Calculated properties

Within DFT (r2SCAN), Ba2ScGaO5 [Imma] is found to have a C11 of 223 GPa, a C12 of 56.9 GPa, a C13 of 66.4 GPa, a C22 of 181 GPa, a C23 of 87.3 GPa and a C33 of 215 GPa.

Within DFT (r2SCAN), Sc3Mg2Ni2 [Cmmm] is found to have an electric field gradient (EFG) Vzz at magnesium nuclei of -0.87 ×10²¹ V/m², a quadrupole asymmetry parameter for magnesium of 0.04, a magnitude of e²qQ/h at the Mg site of 4.21 MHz, a highest NQR transition frequency for Mg of 1.26 MHz, an electric field gradient (EFG) Vzz at nickel nuclei of 4.25 ×10²¹ V/m² and a quadrupole asymmetry parameter for nickel of 0.81.

Within DFT (r2SCAN), RhPt₄Cu₅ [P1̄] is found to have a Rh 4d partial density of states at the Fermi level per eV per Rh atom of 1.46, a Pt 5d partial density of states at the Fermi level per eV per Pt atom of 0.67 and a Cu 3d partial density of states at the Fermi level per eV per Cu atom of 0.22.

Within DFT (r2SCAN), Sr2YPd4Sn3 [P-4m2] is found to have a width of the hyperbolic region of 0.00 eV and an average imaginary part of the interband relative permittivity (800–2500 nm) of 33.